First-principles data

[r²SCAN] Ni₆Zr₂Ge [P3̄m1]: computed energy gap = 0.0 eV
[r²SCAN] RhCa₃ [P6₃/m]: computed energy gap = 0.0 eV
[HSE06] ZnBa₂Se₃ [Pnma]: computed energy gap = 2.6 eV
[HSE06] BaAsS3 [P21/c]: computed energy gap = 3.3 eV
[r²SCAN] Au8Zn3 [C2/m]: computed energy gap = 0.0 eV
[r²SCAN] GaIrFe₁₄ [Cmmm]: computed energy gap = 0.0 eV
[HSE06] SrVF5 [P21/c]: computed energy gap = 3.6 eV
[HSE06] C5H5NICl [P-1]: computed energy gap = 2.9 eV